DFT results

We ran r2SCAN ΔSCF on an In atom (neighbours O at 2.11, 2.12, 2.16, 2.19, 2.29 and 2.35 Å; nearest metal Ga at 3.05 Å; 2.94 Å from the defect) at interstitial H (charge +1; as a hydroxyl; nearest metals Ga at 2.4 Å, Ga at 2.4 Å, Ga at 2.4 Å, In at 2.8 Å and In at 2.9 Å) in amorphous indium gallium oxide with an atomic In:Ga ratio of 2:1 (remark: not checked against measurements; a learned potential made the glass; without the cell's charged background, about 0.2 eV higher per unit of positive charge) and found that its core-level In 3d binding-energy shift (relative to its element's mean in the defect-free film) is 0.14 eV.
When an In atom (neighbours O at 2.06, 2.18, 2.20, 2.20 and 2.55 Å; H at 1.87 Å; nearest metal In at 3.14 Å; 1.87 Å from the defect) at an O vacancy holding two H (charge 0; as two H on metals; the missing O was bonded to 4 In; nearest metals In at 2.1 Å, In at 2.2 Å, In at 2.3 Å, In at 2.4 Å and Ga at 3.2 Å) in amorphous indium gallium zinc oxide with an atomic ratio of In:Ga:Zn = 4:1:1 is calculated with HSE06 ΔSCF on r2SCAN geometries (remark: not checked against measurements; a learned potential made the glass), the core-level In 3d binding-energy shift (relative to its element's mean in the defect-free film) is 0.19 eV.
When an In atom (with a share of the trapped electrons; neighbours O at 2.09, 2.14, 2.16 and 2.54 Å; nearest metal Zn at 2.52 Å; 1.72 Å from the defect) at an O vacancy (charge 0; the missing O was bonded to 3 In and 1 Zn; nearest metals In at 1.7 Å, Zn at 1.9 Å, In at 2.5 Å, In at 2.6 Å and In at 3.2 Å) in amorphous In-Ga-Zn oxide (In:Ga:Zn = 2:1:3) is calculated with r2SCAN ΔSCF (remark: not checked against measurements; a learned potential made the glass; includes a lasting rearrangement of the glass), the core-level In 3d binding-energy shift (relative to its element's mean in the defect-free film) is -0.59 eV.
When an In atom (neighbours O at 2.05, 2.11, 2.12, 2.22 and 2.41 Å; nearest metal Zn at 3.01 Å; 2.38 Å from the defect) at interstitial H (charge +1; as a hydroxyl; nearest metals In at 2.4 Å, Zn at 2.4 Å, In at 2.7 Å, Zn at 2.7 Å and In at 2.7 Å) in amorphous indium zinc oxide with an atomic In:Zn ratio of 1:1 is calculated with HSE06 ΔSCF on r2SCAN geometries (remark: not checked against measurements; a learned potential made the glass; without the cell's charged background, about 0.2 eV higher per unit of positive charge), the core-level In 3d binding-energy shift (relative to its element's mean in the defect-free film) is 0.33 eV.